When In2Ti4N5 (R-3m, No. 166) is calculated with DFT-r2SCAN, the crystal density is 6.05 g/cc, the energy above the lowest-energy combination of other phases is 52 meV per atom, the atomization energy per atom is 5.71 eV per atom and the N(EF) is 0.27 per eV per atom.
We ran DFT-r2SCAN on MgPtSi (P-62m, No. 189) and found that its crystal density is 8.62 g/cc, its atomization energy per atom is 4.74 eV per atom and its N(EF) is 0.312 per eV per atom.
We ran r2SCAN+D4 on TaTe2 (C2/m, No. 12) and found that its crystal density is 8.99 g/cc, its energy above the lowest-energy combination of other phases is 21 meV per atom and its N(EF) is 0.46 per eV per atom. Experimentally, TaTe2 (monoclinic, C2/m) has a density of 9.4 g/cm³ (298 K).
When LiTeOF5 (P1) is calculated with r2SCAN+rVV10, the crystal density is 4.17 g/cc, the energy above the lowest-energy combination of other phases is 29 meV per atom and the atomization energy per atom is 3.66 eV per atom.
We ran DFT-r2SCAN on Ca2MgRh2 (Immm, No. 71) and found that its crystal density is 4.85 g/cc, its energy above the lowest-energy combination of other phases is -22 meV per atom, its atomization energy per atom is 3.78 eV per atom and its N(EF) is 0.40 per eV per atom.
We ran r2SCAN+rVV10 on RbYHf2O6 (P4/mmm, No. 123) and found that its crystal density is 6.29 g/cc, its energy above the lowest-energy combination of other phases is 151 meV per atom and its atomization energy per atom is 6.99 eV per atom.
When CaB2O4 (Pbcn) is calculated with DFT-PBEsol, the crystal density is 2.73 g/cc and the energy above the lowest-energy combination of other phases is 44 meV per atom. In the lab, it shows a density of 2.7 g/cm³ (orthorhombic).
When CsPb26Se26F (Fm-3m, No. 225) is calculated with HSEsol, the crystal density is 8.23 g/cc and the energy above the lowest-energy combination of other phases is 22 meV per atom.
When RbHf9N10 (P-6m2, No. 187) is calculated with DFT-r2SCAN, the crystal density is 12.25 g/cc, the energy above the lowest-energy combination of other phases is 23 meV per atom, the atomization energy per atom is 7.09 eV per atom and the N(EF) is 0.18 per eV per atom.
When Ra4HfZr2TaO12 (P4/mmm) is calculated with DFT-r2SCAN, the crystal density is 9.10 g/cc, the energy above the lowest-energy combination of other phases is 17 meV per atom, the atomization energy per atom is 6.69 eV per atom and the N(EF) is 0.17 per eV per atom.
When HfTiC (P63/mmc) is calculated with DFT-PBEsol, the crystal density is 9.29 g/cc, the energy above the lowest-energy combination of other phases is 128 meV per atom and the N(EF) is 0.56 per eV per atom.
When Cu2WTe4 (P-42m, No. 111) is calculated with r2SCAN+rVV10, the crystal density is 6.88 g/cc and the atomization energy per atom is 3.85 eV per atom.